{"compound": "C12H14Ru", "space_group": "#19", "system": "at p = 1.5 GPa", "method": "HSE06+D3(BJ)", "calculated band-gap energy [eV]": 4.14}
{"compound": "Y4ZnPdAu2Al8", "space_group": "#8", "system": "+3% uniaxial strain parallel to [001]", "method": "r²SCAN", "density of states within about 0.4 eV of the Fermi energy [states/eV per atom]": 0.346, "strain energy [meV/atom]": 7.876, "tension-positive uniaxial stress [GPa]": 4.312}